First-principles data

wurtzite aluminum nitride in P6₃mc, no. 186, complex of a substitutional Zn impurity at the Al site and a substitutional Zn impurity at the Al site, charge 0, spin 1, about Cs symmetry, nucleus: N with 3 Al at 1.90 Å and 1 Zn at 2.30 Å, 3.16 Å from the atom with the most spin by r²SCAN on HSE06 geometries (remark: sensitive to the k-mesh) => e²Qq/h (¹⁴N) 4.91 MHz, ∫(ρ↑ − ρ↓) dV over the atom's Voronoi cell 0.590 electrons